Simulation summary

optB88-vdW//rev-vdW-DF2 predicts that the reaction of adsorbed AlH$_3$F with adsorbed RuOF$_3$ to form adsorbed RuHOF$_3$ and AlH$_2$F on Ru(0001) (remark: the same calculation in rev-vdW-DF2 missed its lab check; the path may rise further; only an estimate, as no saddle converged) has an activation barrier with respect to the separately adsorbed reactants of 0.96 eV.

optB88-vdW//rev-vdW-DF2 predicts that the reaction CH$_2$C* + O* → CHC* + OH* on the Mo(111) surface (remark: the same calculation in rev-vdW-DF2 missed its lab check) has an activation barrier with respect to the separately adsorbed reactants of 1.02 eV.